α-LiGaO2 in R-3m, (11-20) surface, 4.4 Å film by PBE => E_vac − E_CBM 3.4 eV
KEuAu2Al2 in Cm, No. 8, (010)-oriented surface, t_film = 4.9 Å by PBE => specific surface energy 0.4 J/m²
GeS in R3m, Sb substituting for S, under -3% of biaxial strain in the (0001) plane, 12.5% Sb by SCAN => calculated E_gap (HOMO-LUMO) 0.000 eV
InAl4P3As2 in Imm2, No. 44, (100)-oriented surface, t_film = 8.0 Å by r2SCAN => E_vac − E_CBM 4.2 eV
HfZrCN in R3m, No. 160, Na on the Hf site (NaHf), sublattice concentration 1/7 by vdW-DF-cx (remark: doubtful: it includes the strain energy of another functional's geometry) => substitution energy E_sub 4.4 eV
mitrofanovite Pt3Te4 in R-3m, No. 166 by LDA => density of states N(E) averaged over approximately EF ± 0.4 eV 0.332 states/eV per atom
Te in Pm-3m, (001) surface, 12.8 Å film by PET-OMat-S (machine-learned potential) => specific surface energy 0.1 J/m²
tetragonal thallium monoselenide in I4/mcm, No. 140, (101)-oriented surface, t_film = 10.8 Å by PBE => IP 4.9 eV
HfSnO4 in P-421m, No. 113, (100)-oriented surface, t_film = 4.8 Å by PBEsol => E_vac − E_CBM 5.6 eV
YVAs4 in Pmn21, No. 31, (100)-oriented surface, t_film = 5.3 Å by LDA => density of states N(E) averaged over approximately EF ± 0.2 eV 0.602 states/eV per atom
NbAsI in Cm, No. 8 by PBE => lattice constant a 19.54 Å, lattice constant b 3.601 Å, length of lattice vector c 6.604 Å, D_calc 6.320 g/cc, mean NN distance 2.626 Å, conventional unit-cell parameter β 90.16 degrees
Pt2GeSi in Pmn21, (100) surface, 7.3 Å film by PBEsol => density of states N(E) averaged over approximately EF ± 0.2 eV 0.429 states/eV per atom
MgZnNF in P-6m2, No. 187, (11-20)-oriented surface, t_film = 7.0 Å by PBEsol => E_vac − E_CBM 3.2 eV
GeSb2Se2Te2 in R3m, No. 160 by HSE06 => calculated smallest direct gap 0.181 eV
Hf2SnSiO8 in I-4m2, No. 119, Ga on the Si site (GaSi), sublattice concentration 1/4 by PET-OMat-S (machine-learned potential) => substitution energy E_sub 4.4 eV
Bi2Te3 in R-3m, Pb substituting for Bi, 12.5% Pb by PBE+D3(BJ) => lattice constant a 4.360 Å, length of lattice vector c 30.48 Å, mean distance between the dopant and its 6 nearest neighbours 3.191 Å, relative change in mean atomic volume -0.557 %
Sr6Ca5La3 in Pm, No. 6 by WC => average volume per atom 42 Å³/atom
Mn2Al5 in P4/mbm, No. 127, (100)-oriented surface, t_film = 4.4 Å by PET-OMat-S (machine-learned potential) => specific surface energy 1.6 J/m²
lithium hydrogen sulfide in Pmc21, No. 26, neutral H vacancy (VH) (site 2 of 2), 24-atom cell, chemical potentials of the pure elements by LDA (remark: doubtful: it includes the strain energy of another functional's geometry) => formation energy E_f 1.9 eV
Zr2TiPdSi4 in Pm, No. 6 by rSCAN => density of states N(E) averaged over approximately EF ± 0.4 eV 0.522 states/eV per atom
Ge2SbBiS5 in P3m1, No. 156, two-dimensional crystal, layer count 1 by rev-vdW-DF2 (remark: doubtful) => E_vac − E_CBM 5.2 eV
W2MoN3 in P-6m2, No. 187, neutral C at an interstitial site (C_i), 24-atom cell, chemical potentials of the pure elements by PBEsol (remark: doubtful: it includes the strain energy of another functional's geometry) => formation energy E_f 4.1 eV
LiMgZnMn3O8 in R3m, No. 160 by PBE => density of states N(E) averaged over approximately EF ± 0.4 eV 0.236 states/eV per atom, spin polarization near EF -77.41 %, maximum site-projected spin moment 2.447 Bohr magnetons
AgSe in F-43m, No. 216, (110)-oriented surface, t_film = 10.5 Å by PW91 (remark: doubtful: it includes the strain energy of another functional's geometry) => specific surface energy 0.3 J/m²